compound & symmetry & case & theory & remark & specific surface energy [J m⁻²] \\
\hline
IrN$_{3}$Sr$_{3}$ & P6$_{3}$/m & (0001) facet, 13.1 Å thick film & LDA & doubtful: it includes the strain energy of another functional's geometry & 0.91 \\